Computed values

formula  symmetry  system  method  remark  result
TiZn3  P63/mmc  (0001) surface, 4.3 Å film  HSE  -  work function 4.4 eV
Mo5Sc  Cmmm  -  MACE-MPA-0 (machine-learned potential)  -  lowest zone-center optical phonon frequency (negative if imaginary) 154.8 1/cm
A15 Nb3Pt  Pm-3n  substitutional Pb impurity at the Nb site, 16.7% Pb doping  OFR2  -  density of states N(E) averaged over approximately EF ± 0.4 eV 0.865 states/eV per atom
delafossite copper aluminum dioxide  R-3m  -  HSE  -  computed largest energy gap near the Fermi level 3.513 eV; computed E_LUMO − E_HOMO 3.513 eV
Pd4Sr2Zn5  Fmmm  substitutional Mg impurity at the Zn site (site 3 of 3), 1/15 substitution  r²SCAN  -  a-axis lattice constant 5.535 Å; b 9.813 Å; unit cell dimension c 15.94 Å; average nearest-neighbor distance at the 6-coordinate dopant site 2.675 Å; ΔV_atom/V_atom 0.911 %
Al9CuNi2Pt3  P3m1  substitutional Ga impurity at the Pt site (site 1 of 3), 1/9 substitution  r²SCAN  -  a-axis lattice constant 4.153 Å; unit cell dimension c 15.07 Å; average nearest-neighbor distance at the 11-coordinate dopant site 2.681 Å; ΔV_atom/V_atom 0.362 %
MgV2O6 (magnesium metavanadate)  C2/m  -  HSE  -  computed largest energy gap near the Fermi level 4.253 eV; computed E_LUMO − E_HOMO 4.253 eV
MoTaW2  F-43m  (110) surface, thickness t = 11.2 Å  r²SCAN  -  density of states N(E) averaged over approximately EF ± 0.2 eV 0.617 states/eV per atom
PdPt2Ti2  P4/mbm  (100) surface, thickness t = 7.3 Å  HSE  doubtful: it includes the strain energy of another functional's geometry  surface energy per unit area 2.3 J m-2
Sc4Pt2Ag  R-3m  -  SevenNet-0 (machine-learned potential)  -  enthalpy of formation -0.9 eV per atom
Cu2Ga3Sc3  Cmcm  substitutional Lu impurity at the Sc site (next to 4 Cu, 7 Ga and 4 Sc), 1/18 substitution  r²SCAN  -  energy of substitution 0.0 eV
Pb6S5Te  P-3m1  -  ωB97X  -  computed largest energy gap near the Fermi level 4.758 eV; computed E_LUMO − E_HOMO 4.758 eV
S6Se2Sn3Ti  R-3m  neutral S vacancy, 24 atoms/cell  DFT-LDA  -  computed E_LUMO − E_HOMO 0.000 eV
Nb5V  C2/m  (100) surface, thickness t = 4.8 Å  r²SCAN  -  mean nearest-neighbour distance 2.666 Å; height difference between the highest and lowest nuclei in the film 2.817 Å; smallest interatomic separation 2.649 Å
Ga3Al3NAs5  Pm  neutral Ga-on-Al antisite (next to 1 N), 24-atom cell  r2SCAN+D3(BJ)  -  density of states N(E) averaged over approximately EF ± 0.4 eV 0.017 states/eV per atom
AsIrZr  Imm2  (100) surface, thickness t = 4.1 Å  r2SCAN+rVV10  -  density of states N(E) averaged over approximately EF ± 0.2 eV 0.809 states/eV per atom